crystal; symmetry; functional; result
MoS6Ta2; Cm; DFT (r2SCAN); energy of formation -1.13 eV per atom
lithium cadmium vanadate (LiCdVO4); Pc; TASK; computed excess of the least direct gap over the band gap in TASK 0.07 eV
H3TiV; Cmmm; DFT (r2SCAN); net moment 0.00 μB per atom
Y6NiI10; P-1; hybrid DFT (HSE06); "computed least direct gap 0.98 eV; computed band gap with spin-orbit coupling 0.87 eV"